[DFT-r2SCAN] Ga5InN6(100) surface (C2, #5), 9.7 Å film: ionization potential (IP) = 5.99 eV
[DFT-r2SCAN] TlLuPo2(11-20) surface (R-3m, #166), 13.2 Å film: ionization potential (IP) = 4.44 eV
[DFT (LDA)] rock-salt strontium polonide(001) surface, 6.8 Å film: ionization potential (IP) = 5.09 eV
[HISS] ordered Mg0.5Hg0.5O(001) surface (C2/c, #15), 5.3 Å film: ionization potential (IP) = 7.18 eV
[DFT (LDA)] SnPbSSe (Pm, #6), 2D sheet, 2 layers (remark: doubtful): ionization potential (IP) = 5.17 eV
[HISS] Sr2CN2F2(11-20) surface (P-3m1, #164), 4.0 Å film: ionization potential (IP) = 5.69 eV
[DFT-r2SCAN] tetragonal YNbO4 (I41/a), (001) surface, 10.9 Å film: ionization potential (IP) = 7.56 eV
[DFT-PBEsol] SnPbS2(010) surface (C2/m, #12), 8.2 Å film (remark: doubtful: the cells may differ in a second way, such as a distortion that only some of them made, so their differences needn't come from the stated change): ionization potential (IP) = 4.46 eV
[DFT-HSE06] ZrCuTlSe3(110) surface (Cmcm, #63), 11.0 Å film: ionization potential (IP) = 5.47 eV
[mBEEF] CaTa2O6 (C2/m), (010) surface, 7.6 Å film: ionization potential (IP) = 6.94 eV
[HSEsol] CuPt-ordered GaP0.5As0.5(11-20) surface, 7.8 Å film: ionization potential (IP) = 5.61 eV
[DFT-r2SCAN] AlOCl (aluminum oxychloride), 2D sheet: ionization potential (IP) = 8.49 eV
[r2SCAN+rVV10] In2SnO5 (Cmcm), (001) surface, 15.7 Å film: ionization potential (IP) = 7.02 eV
[HISS] Nb2Sn3S6Se4 (Cm), sheet, 2 layers (remark: doubtful): ionization potential (IP) = 5.92 eV
[DFT-r2SCAN] LaCsTe2(11-20) surface (R-3m, #166), 4.7 Å film: ionization potential (IP) = 4.99 eV
[DFT-r2SCAN] LaSO (Cmce), (110) surface, 8.0 Å film: ionization potential (IP) = 3.94 eV
[DFT-PBEsol] beta-strontium hafnium sulfide(100) surface, 10.6 Å film: ionization potential (IP) = 6.06 eV
[rMS-RPBEl] ordered MoSe0.5Te1.5 (C2/m, #12), 2D sheet, 1 layer (remark: doubtful): ionization potential (IP) = 4.75 eV
[HSE12s+SOC] Ga5P4Sb (I-4), (100) surface, 13.2 Å film: ionization potential (IP) = 5.05 eV
[r2SCAN+rVV10] KIrF6 (potassium hexafluoroiridate(V)) (R-3m, #166), (11-20) surface, 15.2 Å film: ionization potential (IP) = 7.36 eV
[DFT-r2SCAN] Cd2MgSTe2(010) surface (Cm, #8), 6.6 Å film: ionization potential (IP) = 5.87 eV
[r2SCAN+D3(BJ)-ATM+SOC] Sc2In3N5 (R3m), (11-20) surface, 3.5 Å film: ionization potential (IP) = 4.54 eV
[PBEsol+U] NiLi2O2(0001) surface (P-3m1, #164), 4.9 Å film: ionization potential (IP) = 3.06 eV
[DFT-r2SCAN] Al4GaAsSb4(100) surface (Imm2, #44), 4.3 Å film: ionization potential (IP) = 5.44 eV